Task: estimate the r²SCAN result for KNbMoO$_{6}$ in P3, No. 143.
Answer: ΔE(VB1–VB2) 0.00 eV

Task: estimate the r2SCAN+rVV10 result for RbAuI2Br2 in P21/c.
Answer: ΔE(VB1–VB2) 0.00 eV

Task: estimate the r²SCAN result for SrCaCl$_{2}$F$_{2}$ in P4/nmm, No. 129.
Answer: ΔE(VB1–VB2) 0.00 eV

Q: What does r²SCAN give for sodium triniobate (NaNb$_{3}$O$_{8}$) in Ibam, No. 72?
A: The ΔE(VB1–VB2) is 0.00 eV.

Task: estimate the r²SCAN result for CsVO2(SeO3) in P21.
Answer: ΔE(VB1–VB2) 0.00 eV

Task: estimate the r²SCAN result for Sr$_{5}$(BO$_{3}$)$_{3}$F in Pnma, No. 62.
Answer: ΔE(VB1–VB2) 0.00 eV

Q: What does r²SCAN give for K$_{2}$ZnPb in Cmcm, No. 63?
A: The ΔE(VB1–VB2) is 0.49 eV.

Task: estimate the r²SCAN result for Ra$_{2}$ThO$_{4}$ in Pbam, No. 55.
Answer: ΔE(VB1–VB2) 0.00 eV

Task: estimate the r²SCAN result for CaAg$_{6}$F$_{8}$ in R$\bar{3}$, No. 148.
Answer: ΔE(VB1–VB2) 0.00 eV

Q: What does r²SCAN give for BaZn$_{2}$Sn$_{2}$O$_{7}$ in I4/mmm, No. 139?
A: The ΔE(VB1–VB2) is 0.00 eV.

Task: estimate the r²SCAN result for Cs3BaPb2F9 in P-3m1.
Answer: ΔE(VB1–VB2) 1.82 eV

Q: What does r2SCAN+rVV10 give for RbKSiSe3 in C2/m?
A: The ΔE(VB1–VB2) is 0.17 eV.

Q: What does r²SCAN give for SmBi$_{2}$O$_{4}$I in P4/mmm, No. 123?
A: The ΔE(VB1–VB2) is 0.18 eV.

Task: estimate the r2SCAN+rVV10 result for Ag$_{3}$VSeS$_{3}$ in R3m, No. 160.
Answer: ΔE(VB1–VB2) 0.00 eV

Q: What does r2SCAN+rVV10 give for Sr$_{3}$BiP in Pnma, No. 62?
A: The ΔE(VB1–VB2) is 0.00 eV.

Q: What does r²SCAN give for Ca$_{10}$(AsO$_{4}$)$_{6}$Se in P$\bar{3}$, No. 147?
A: The ΔE(VB1–VB2) is 0.00 eV.

Q: What does r²SCAN give for BiCoSe in P2$_{1}$3, No. 198?
A: The ΔE(VB1–VB2) is 0.26 eV.

Task: estimate the r²SCAN result for Ba$_{3}$Dy$_{2}$O$_{5}$Cl$_{2}$ in I4/mmm, No. 139.
Answer: ΔE(VB1–VB2) 0.00 eV

Task: estimate the r²SCAN result for K$_{2}$Po(OH)$_{6}$ in R$\bar{3}$, No. 148.
Answer: ΔE(VB1–VB2) 1.79 eV

Q: What does r2SCAN+rVV10 give for PbGa$_{2}$Br$_{8}$ in C2/m, No. 12?
A: The ΔE(VB1–VB2) is 0.06 eV.

Q: What does r²SCAN give for Li$_{2}$B$_{3}$O$_{4}$F$_{3}$ in P2$_{1}$2$_{1}$2$_{1}$, No. 19?
A: The ΔE(VB1–VB2) is 0.00 eV.

Q: What does r²SCAN give for KO$_{4}$H$_{4}$F in Pbca, No. 61?
A: The ΔE(VB1–VB2) is 0.00 eV.

Q: What does r2SCAN+rVV10 give for K$_{2}$LiAsBr$_{6}$ in R$\bar{3}$, No. 148?
A: The ΔE(VB1–VB2) is 0.38 eV.

Task: estimate the r2SCAN+rVV10 result for C$_{6}$H$_{4}$B$_{2}$Cl$_{6}$N$_{2}$Se in C2/c, No. 15.
Answer: ΔE(VB1–VB2) 0.08 eV